Calculated properties

r2SCAN-D4//ωB97X-D3(BJ) gives the gas-phase dissociative electron attachment e⁻ + WF3(NH2) → WF2(NH2)⁻ + F (remark: not checked against measurements) a reaction threshold energy from thermochemistry at 0 K of 4.63 eV.

r2SCAN-D4//ωB97X-D3(BJ) predicts that electron-impact ion-pair formation from gas-phase MoOF₃ giving MoOF₂⁺ and F⁻ (remark: not checked against measurements) has a reaction threshold energy from thermochemistry at 0 K of 10.89 eV.

PBE0-D3(BJ)//ωB97X-D3(BJ) predicts that the gas-phase ion-pair formation e⁻ + InMe2(dmae) → InMe2⁻ + dmae⁺ (rearranged) + e⁻ (dmae: 2-dimethylaminoethoxo) (remark: not checked against measurements) has a reaction threshold energy from thermochemistry at 0 K of 7.66 eV.

r2SCAN-D4//ωB97X-D3(BJ) predicts that Cl⁻ production by DEA to gas-phase SiCl₃(NiPr₂) with SiCl₂(NiPr₂) as the neutral fragment (remark: not checked against measurements) has a reaction threshold energy from thermochemistry at 0 K of 1.04 eV.

ωB97M-V//ωB97X-D3(BJ) gives the gas-phase dissociative electron attachment e⁻ + WO(OMe)2 → WO(OMe)⁻ + OCH3 (remark: not checked against measurements; a ground state's spin is unsure) a reaction threshold energy from thermochemistry at 0 K of 3.40 eV.

B2GP-PLYP-D3(BJ)//ωB97X-D3(BJ) gives the gas-phase dissociative ionization e⁻ + Rh(hfac) → Rh + hfac⁺ (rearranged) + 2 e⁻ (hfac: hexafluoroacetylacetonato) (remark: not checked against measurements; a ground state's spin is unsure; an atom's spin-orbit lowering may be too small) a reaction threshold energy from thermochemistry at 0 K of 13.84 eV.

r2SCAN-D4//ωB97X-D3(BJ) predicts that the gas-phase electron-impact dissociative ionization e + C₂F₅Br → C₂F₅⁺ + Br + 2e (parent molecule: bromopentafluoroethane) has a reaction threshold energy from thermochemistry at 0 K of 12.14 eV.

r2SCAN-D4//ωB97X-D3(BJ) gives the gas-phase ion-pair formation e⁻ + LaMe2(OH) → LaMe2⁺ + OH⁻ + e⁻ (remark: not checked against measurements) a reaction threshold energy from thermochemistry at 0 K of 8.71 eV.

PBE0-D3(BJ)//ωB97X-D3(BJ) predicts that the gas-phase ion-pair process e⁻ + ReO(NH₂) → ReO⁺ + NH₂⁻ + e⁻ (remark: not checked against measurements; a ground state's spin is unsure) has a reaction threshold energy from thermochemistry at 0 K of 12.03 eV.

r2SCAN-D4//ωB97X-D3(BJ) predicts that electron-impact ion-pair formation from gas-phase WHCl₂ giving WHCl⁺ and Cl⁻ (remark: not checked against measurements) has a reaction threshold energy from thermochemistry at 0 K of 9.16 eV.

ωB97M-V//ωB97X-D3(BJ) predicts that the gas-phase dissociative ionization e⁻ + ZnEt(NiPr2) → ZnEt + NiPr2⁺ (rearranged) + 2 e⁻ (remark: not checked against measurements) has a reaction threshold energy from thermochemistry at 0 K of 8.16 eV.

PBE0-D3(BJ)//ωB97X-D3(BJ) gives Br⁻ production by DEA to gas-phase MoCl₂Br₃ with MoCl₂Br₂ as the neutral fragment (remark: not checked against measurements) a reaction threshold energy from thermochemistry at 0 K of -2.00 eV.

B2GP-PLYP-D3(BJ)//ωB97X-D3(BJ) gives electron-impact ion-pair formation from gas-phase IrCl(OH) giving Ir(OH)⁺ and Cl⁻ (remark: not checked against measurements) a reaction threshold energy from thermochemistry at 0 K of 9.17 eV.

r2SCAN-D4//ωB97X-D3(BJ) predicts that the appearance of O⁺ from gaseous AsOI under electron impact (co-products: AsI + 2 e⁻) (remark: not checked against measurements) has a reaction threshold energy from thermochemistry at 0 K of 18.73 eV.

B2GP-PLYP-D3(BJ)//ωB97X-D3(BJ) predicts that the gas-phase ion-pair formation e⁻ + AlMe → Al⁺ + CH3⁻ + e⁻ (remark: not checked against measurements) has a reaction threshold energy from thermochemistry at 0 K of 8.90 eV.

PBE0-D3(BJ)//ωB97X-D3(BJ) gives the gas-phase dissociative ionization e⁻ + TaI4 → TaI3 + I⁺ + 2 e⁻ (remark: not checked against measurements; includes a large, rough spin-orbit shift; a ground state's spin is unsure) a reaction threshold energy from thermochemistry at 0 K of 13.54 eV.